Simulation summary

Within LDA, monoclinic CoIrPdY₄ in P2/m (remark: doubtful: it includes the strain energy of another functional's geometry) is found to have an E_form of -0.6 eV/atom.